Calculated properties

K3NaH4 in #221 by MS2 (remark: doubtful: it includes the strain energy of another functional's geometry) → energy of mixing from NaH and KH in the Fm-3m structure 39.57 meV/atom